Within HSE06+D3, Pt<sub>2</sub>TiS<sub>3</sub>Se<sub>3</sub> (P3m1) is found to have a calculated smallest direct gap of 0.970 eV.
Li<sub>5</sub>HF<sub>4</sub> (R-3m) was studied in hybrid DFT (HSE06), where its calculated smallest direct gap equals 7.085 eV and its hole mass (harmonic mean over directions) equals 1.422 m_e.
carbon dioxide-III was studied in DFT (LDA), where its calculated smallest direct gap equals 6.890 eV.
Within evGW0@r2SCAN, MgIn2Se2Te2 (C2) (-3.6% biaxial strain in the (001) plane) is found to have a calculated smallest direct gap of 2.128 eV.
Within rVV10, C<sub>6</sub>H<sub>20</sub>Cl<sub>2</sub>N<sub>2</sub>O<sub>10</sub> (C2/c) (at 1.5 GPa) is found to have a calculated smallest direct gap of 5.664 eV.
Within HSE06@PBE, Ba2CaB2O6 (R-3m) is found to have a calculated smallest direct gap of 6.029 eV.
Zr<sub>2</sub>HfS<sub>3</sub>Se<sub>3</sub> (R3) (-1.5% uniaxial strain along [11-20]) was studied in sX-LDA, where its calculated smallest direct gap equals 1.683 eV.
Within MS2, SnGeSi<sub>10</sub> (P3m1) is found to have a calculated smallest direct gap of 0.962 eV.
C<sub>8</sub>H<sub>10</sub>O<sub>4</sub> (P2<sub>1</sub>) was studied in optB86b-vdW, where its calculated smallest direct gap equals 4.832 eV.
xenon tetrafluoride (I4/m) (+1.5% shear strain between [001] and [110]) was studied in r2SCAN+D3(BJ), where its calculated smallest direct gap equals 3.886 eV.
monoclinic AlNbO4 (C2/m) was studied in DFT (r2SCAN), where its calculated smallest direct gap equals 4.267 eV.
Within hybrid DFT (HSE06), Li3SbO4 (P-43n) is found to have a calculated smallest direct gap of 4.176 eV.